DFT results

orthorhombic ordered ZnSe<sub>0.75</sub>Te<sub>0.25</sub> (space group Pmm2), Br substituting for Te, 1-in-4 replacement
functional: HSE06+D3(BJ)
remark: doubtful: it includes the strain energy of another functional's geometry
substitution energy: 0.59 eV